Simulation summary

Compound	Space group	Case	Functional	Remark	Result
gaseous AsMe2(NMe2)	-	-	PBE0-D3(BJ)	-	dipole moment μ 1.03 D; orbital energy of the HOMO -6.16 eV; calculated HOMO-LUMO energy gap 5.94 eV; zero-point energy (ZPE) 409.4 kJ mol⁻¹; molar entropy under standard conditions of pressure, 298 K 401 J/(mol K); harmonic wavenumber of the most intense infrared absorption 3042 1/cm
rupture of the Hf–N bond of Hf(OH)$_{3}$-NHHf(OH)$_{3}$ (a molecular model of the oxidised surface of hafnium nitride) by the HF$_{2}$⁻ anion in water	-	extra explicit waters: 3, etchant: 1 M, path: new group binds to the metal first	ωB97M-V/SMD//B3LYP-D4	this method missed its lab check; the metal has fewer neighbors than in many solids, so may react far more easily than its film; the metal may hold too few waters; ωB97M-V's barriers on metals are below measured ones; forms with a further bridge, which can be much lower, were left out	ΔE‡_elec(gas) contribution to ΔG‡ (25 °C) 86.1 kJ mol⁻¹; implicit solvation contribution to the free energy barrier at 25 °C 17.9 kJ mol⁻¹; ZPE part of the Gibbs barrier (25 °C) -6.6 kJ mol⁻¹; thermal enthalpy term ΔH‡_therm of the Gibbs energy of activation at 25 °C -0.8 kJ mol⁻¹; entropic contribution (−TΔS‡) to the Gibbs free energy of activation at 25 °C -0.1 kJ mol⁻¹
SrTiO$_{3}$ perovskite	-	(111) film clamped to the lattice of SrIrO3, space group Cc, pseudocubic axes a ≤ b ≤ c, single domain at 0 K and fixed strain	LDA	the same calculation in r2SCAN+rVV10 missed its lab check; functionals disagree on how polar it is; seems to include a switch that may be irreversible; the cell is polar, so this may be a frozen ferroelectric's response; r2SCAN+rVV10 missed a lab check of how strain shifts anatase's soft mode; omits the quantum motion that keeps real SrTiO3 non-polar	out-of-plane ΔP at 1 MV/cm (softer polarity) 31.52 μC/cm²; out-of-plane W$_{st}$ at 1 MV/cm (softer field polarity) 5.33 J/cm³
one N atom on free-standing pristine monolayer 1H-WS2	-	where it lands	RPBE-D3(0) on r2SCAN+rVV10 geometries	-	total magnetic moment 1 μB
C(CH)CHCHCHCH ring adsorbed on Ir(211)	-	-	optB88-vdW//rev-vdW-DF2	the same calculation in rev-vdW-DF2 missed its lab check	formation energy with CH$_{4}$(g) and H$_{2}$(g) as reference states 4.87 eV
α-cristobalite SiO2(101) with 4.9 single silanols per nm²	-	reaction O-H* + SiMeCl3 → O-SiMeCl2* + HCl (first ligand exchange), 1.63 nm² cell	HSE06-D3(BJ)//r2SCAN+rVV10	-	calculated thin-slab band gap including surface states before the reaction 7.75 eV; ε$_{HOMO}$ of the starting slab relative to the vacuum level -9.20 eV; slab LUMO energy relative to vacuum before the reaction step -1.44 eV; calculated electronic gap of the thin slab model with its surface states following the reaction and release of any volatile product 7.69 eV; ε$_{HOMO}$ of the product slab relative to the vacuum level after removal of any volatile product -8.98 eV; post-reaction slab LUMO (vs. vacuum, any volatile product removed) -1.29 eV
a-InGaZnO (In:Ga:Zn = 10:1:1)	-	O atom (bonded to 4 In; 3.23 Å from the defect) at interstitial H (charge -1; as H on metal; nearest metals In at 1.9 Å, In at 2.2 Å, In at 2.5 Å, In at 3.4 Å and In at 3.6 Å)	r²SCAN	not checked against measurements; a learned potential made the glass; usually not the lowest form at this charge; includes a lasting rearrangement of the glass; without the cell's charged background, about 0.2 eV higher per unit of positive charge; with the core hole its sign may differ	ΔE$_{B}$(O 1s, initial state) with respect to the pristine-film O average -0.03 eV; defect-induced initial-state shift in the O 1s binding energy of the same atom 0.02 eV
Pd$_{2}$Si	P-62m	vacancy on the Pd sublattice (VPd), 3f Wyckoff site of Pd	r²SCAN	the crystal distorts easily, so it may depend on the cell; may depend on the cell's size	defect relaxation volume (180-site supercell) -6.0 Å3; shortest vacancy–Si distance 2.33 Å
non-crystalline InGaZnO$_{4}$	-	O atom (neighbours Ga at 1.83 Å (which has 4 O), In at 2.11 Å (6 O), In at 2.18 Å (5 O)), undefected host, quenched structure no. 8, broadening width 1 eV, energies corrected to reproduce the experimental peak in ZnO	LAK with a full core hole on r2SCAN geometries	not checked against measurements; a learned potential made the glass	absolute height of the 1st of 2 peaks in the oxygen K-edge absorption spectrum 0.87 Mb; O K-edge XAS peak cross-section (peak 2 of 2) 0.89 Mb
electron-induced dipolar dissociation of gaseous GaCl$_{2}$(PH$_{3}$) into Cl⁻ and GaCl(PH$_{3}$)⁺	-	-	r2SCAN-D4//ωB97X-D3(BJ)	not checked against measurements	thermodynamic threshold (T = 0 K) 7.13 eV
an isolated pair of neutral Kr and Hg atoms	-	lowest electronic state found	scalar-relativistic r2SCAN	-	HOMO level at 0.35 Å separation -4.03 eV; HOMO level at 0.4 Å separation -3.25 eV; HOMO level at 0.45 Å separation -2.75 eV; HOMO level at 0.5 Å separation -2.50 eV; HOMO level at 0.6 Å separation -2.67 eV; HOMO level at 0.7 Å separation -2.13 eV
CF on TiN(111) with surface NH groups at full coverage in the next nitrogen lattice positions	-	coverage 1.08 per nm², reacted: split into CHN (with NH from the surface, unbound) and F (on Ti), 1 C-F bond opened	vdW-DF2	not checked against measurements; an idealized termination; other products may be lower	ΔE$_{ads}$, reactive, from the gas phase (exothermic < 0) -4.39 eV
clean (-111)-oriented monoclinic HfO$_{2}$ surface	-	C atom (bonded to H and 2 C) of intact adsorbed hexafluoroacetylacetone (enol), adsorbed at an areal density of 0.76/nm²	r2SCAN on r2SCAN+rVV10 geometries	at best metastable, as a reacted form is lower	net Bader charge of the carbon atom in the ground state -0.04 e; Bader charge on core-ionised C, counting the hole's positive charge -1.21 e; ΔN$_{Bader}$ of the adsorbate (core-hole state minus ground state, overestimates charge transfer) 0.20
Mo atom at an interstitial site inside a suspended 2H-MoS$_{2}$ monolayer	-	-	r2SCAN+rVV10	-	q at E$_{F}$ = E$_{VBM}$ + E$_{g}$/2 0.00 e
clean Mo(110) surface after uptake of 4.8 Cl atoms/nm²	-	reaction 1/2 Cl2(g) → Cl(surface), 0.84 nm² surface cell	rev-vdW-DF2//r2SCAN+rVV10	r2SCAN+rVV10 missed its lab check	average reaction energy from zero to this coverage -3.01 eV; mean reaction energy between 3.6 nm⁻² and this coverage -2.94 eV
gaseous TeCl(NCO)	-	name: chloro(isocyanato)tellurium	ωB97M-V//ωB97X-D3(BJ)	-	Te(5p) character of the hole left by vertical ionisation 76 %; Cl(3p) character of the hole left by vertical ionisation 9 %; N(2p) character of the hole left by vertical ionisation 7 %; O(2p) character of the hole left by vertical ionisation 5 %; RMS radius of the orbital vacated by vertical ionization 1.9 Å